Q: What does r²SCAN give for SrNi2Sn2 in Fddd?
A: The DOS at E$_{F}$ is 0.60 per eV per atom.

Q: What does r²SCAN give for Y$_{4}$C$_{2}$F in Imma?
A: The DOS at E$_{F}$ is 0.40 per eV per atom.

Q: What does r2SCAN+rVV10 give for Y4IrTe2Se in P2/m?
A: The DOS at E$_{F}$ is 0.52 per eV per atom.

Q: What does r²SCAN give for LiFe6Ge4 in R-3m?
A: The DOS at E$_{F}$ is 0.34 per eV per atom.